First-principles data

At the HSE06 hybrid DFT level, triclinic CsC2N7O6 (#2) shows a theoretical bandgap energy of 3.87 eV.
According to r2SCAN meta-GGA, orthorhombic V3Mn4Al (#47) has an unscreened Drude plasma frequency ħω_p of 3.78 eV, a lowest unscreened intraband plasma energy over electric-field directions of 3.59 eV, a lowest volume plasmon energy Ep of 16.13 eV, a solar-weighted absorptance of an optically thick sample of 47 %, a luminous transmittance of a 10 nm thick film of 22 % and a hyperbolic spectral bandwidth Δ(ħω) of 0.00 eV.
At the r2SCAN meta-GGA level, tetragonal YRh2P2 (#129) shows an electronic density of states at the Fermi level N(EF) of 0.43 per eV per atom.
According to r2SCAN meta-GGA, CaMgF4 (P4/nbm) has a shortest Mg–F bond length of 1.92 Å and a shortest Ca–F bond length of 2.34 Å.
According to r2SCAN+rVV10, orthorhombic Sr3As2 (#62) has a bulk modulus K of 39 GPa.
According to r2SCAN meta-GGA, orthorhombic ScRhPdPt (#47) has a position of the reflectivity dip of 620 nm and a R at the reflectance dip of 48 %.
According to r2SCAN with spin–orbit coupling, tetragonal Ag2CdSiSe4 (#121) has a VB spin splitting of 0.00 meV, a spin-orbit-induced spin splitting in the conduction band of 0.00 meV and a CB spin-splitting coefficient α of 0.11 eV Å.
According to r2SCAN+rVV10, triclinic TaSbF10 (#2) has a bulk modulus K of 17 GPa.
According to r2SCAN meta-GGA, Heusler MgNi2In (#225) has a V/N of 14.3 Å^3/atom.
According to r2SCAN meta-GGA, hexagonal MgNi2Zn3 (#191) has a L* value of 77, a redness (a*) of -1, a CIELAB b* of 0.00 and a chroma C* of 1.
At the r2SCAN meta-GGA level, rhombohedral Ca2BiInO6 (#148) shows a n(Bi 6s) per atom summed over filled states of 0.9, an occupied Bi 6s band center relative to the valence band maximum of -8.19 eV, a n(Bi 6p) per atom summed over filled states of 1.1, an occupied Bi 6p band center relative to the valence band maximum of -3.52 eV, a n(In 5s) per atom summed over filled states of 0.6 and an occupied In 5s band center relative to the valence band maximum of -5.11 eV.
According to r2SCAN meta-GGA, monoclinic Rb3Cr2US6 (#12) has an E_form of -1.38 eV/atom.
At the r2SCAN meta-GGA level, orthorhombic CuMnSnSe4 (#74) shows a n(Cu 3d) per atom summed over filled states of 9.7, a barycentre of the filled part of the Cu 3d band referenced to the Fermi energy of -2.25 eV, a n(Mn 3d) per atom summed over filled states of 5.3, a barycentre of the filled part of the Mn 3d band referenced to the Fermi energy of -3.51 eV, a n(Sn 5s) per atom summed over filled states of 1.3 and a barycentre of the filled part of the Sn 5s band referenced to the Fermi energy of -8.19 eV.
At the HSE06 hybrid DFT level, monoclinic Na2CuMnO4 (#10) shows a theoretical bandgap energy of 1.94 eV.
According to r2SCAN+rVV10, monoclinic NaBC6H3F5 (#4) has an average Bader charge of Na of 0.89 e, an average Bader charge of B of 1.86 e, an average Bader charge of C of 0.43 e, an average Bader charge of H of -0.65 e and an average Bader charge of F of -0.68 e.
According to r2SCAN meta-GGA, Pt2TaGa (P4/mmm) has a shortest Pt–Ga bond length of 2.70 Å and a shortest Pt–Ta bond length of 2.83 Å.
According to r2SCAN+rVV10, monoclinic Zn3PI2Br (#6) has a hole mass along the b-axis of 0.22 m_0, a hole eff. mass (2° from a) of 1.6 m_0 and a m* of holes at 2° from the normal to (001) of 7.0 m_0.
According to r2SCAN+rVV10 shifted to the HSE06 gap, orthorhombic Cs2LiSrCl5 (#36) has a refractive index n along [100] at λ = 589 nm of 1.64, a real part of the refractive index for E ∥ b at 589 nm of 1.63 and a refractive index along the c axis at 589 nm of 1.62.
At the r2SCAN meta-GGA level, monoclinic Ca2NpN3 (#12) shows a DOS at EF with SOC of 0.14 per eV per atom.
At the r2SCAN+rVV10 level, tetragonal La4SnSb2 (#122) shows an interband contribution to ε2 at 0.5 eV of 27, an interband contribution to ε2 at 0.75 eV of 8.8, an interband contribution to ε2 at 1 eV of 18, an interband contribution to ε2 at 1.25 eV of 20, an interband contribution to ε2 at 1.5 eV of 15 and an interband contribution to ε2 at 2 eV of 8.6.
According to r2SCAN meta-GGA, Pu(BH4)2 (R-3m) has an interband contribution to ε2 at 0.5 eV of 7.6, an interband contribution to ε2 at 0.75 eV of 5.8, an interband contribution to ε2 at 1 eV of 6.9, an interband contribution to ε2 at 1.25 eV of 5.0, an interband contribution to ε2 at 1.5 eV of 3.9 and an interband contribution to ε2 at 2 eV of 1.7.
At the r2SCAN meta-GGA level, monoclinic Ag2AuZn6 (#12) shows a Drude plasma energy ħΩ_p of 7.91 eV, an rms Fermi velocity ⟨v_F²⟩^(1/2) of 11.8 ×10⁵ m/s, an interconnect figure of merit ρλ of 9.72 ×10⁻¹⁶ Ω m², a smallest principal plasma frequency of 7.40 eV, an ωp,max of 8.55 eV and a resistivity scaling figure of merit ρλ for the best axis of 8.69 ×10⁻¹⁶ Ω m².
According to r2SCAN meta-GGA, tetragonal CrGa2 (#123) has a n(Cr 3d) per atom summed over filled states of 5.2, a barycentre of the filled part of the Cr 3d band referenced to the Fermi energy of -2.70 eV, a n(Ga 4s) per atom summed over filled states of 1.1, a barycentre of the filled part of the Ga 4s band referenced to the Fermi energy of -7.04 eV, a n(Ga 4p) per atom summed over filled states of 2.1 and a barycentre of the filled part of the Ga 4p band referenced to the Fermi energy of -3.80 eV.
According to r2SCAN+rVV10, trigonal Rb3NaSc2Cl9 (#164) has an E_form of -2.37 eV/atom.
According to r2SCAN meta-GGA, tetragonal Ca2Lu2Sn2O (#139) has a maximum ρλ over the transport axes of 292 ×10⁻¹⁶ Ω m².
According to r2SCAN shifted to the HSE06 gap, trigonal GaNbF6 (#149) has a threshold energy for direct absorption of 1 per micrometer of 4.44 eV, a theoretical onset–gap separation (E_onset − E_gap) of 0.16 eV, a threshold energy for direct absorption of 10 per micrometer of 4.51 eV, a 589 nm absorption coefficient due to k-conserving transitions of 0.00 per μm and an ideal solar cell efficiency η (thickness L = 0.5 μm, direct absorption) of 0.0 %.
According to r2SCAN meta-GGA, hexagonal Sc6CuIn2 (#189) has a hyperbolic spectral bandwidth Δ(ħω) of 0.00 eV and an absorptive part ε2 of the interband dielectric function averaged from 800 to 2500 nm of 23.
At the r2SCAN meta-GGA level, Nb6NiSn2 (P-62m) shows a mean Bader atomic volume of niobium of 17.1 Å³, a mean Bader atomic volume of nickel of 15.3 Å³ and a mean Bader atomic volume of tin of 23.5 Å³.
According to r2SCAN+rVV10, Ag3Sn4Te8 (C2/m) has a n(Ag 4d) per atom summed over filled states of 9.8, a barycentre of the filled part of the Ag 4d band referenced to the Fermi energy of -4.29 eV, a n(Sn 5s) per atom summed over filled states of 1.6, a barycentre of the filled part of the Sn 5s band referenced to the Fermi energy of -6.94 eV, a n(Sn 5p) per atom summed over filled states of 2.2 and a n(Te 5s) per atom summed over filled states of 1.8.
At the r2SCAN meta-GGA level, tetragonal NbRh6Sn (#123) shows a n(Sn 5p) per atom summed over filled states of 2.5 and a barycentre of the filled part of the Sn 5p band referenced to the Fermi energy of -4.38 eV.
At the r2SCAN meta-GGA level, monoclinic CsUBS4 (#11) shows a net spin moment of 0.29 μB per atom.
According to r2SCAN+U, monoclinic Li2NiP4O12 (#9) has a depth of the other spin channel's band edge below the valence band maximum of 0.16 eV and an opposite-spin conduction band edge above the CBM of 1.12 eV.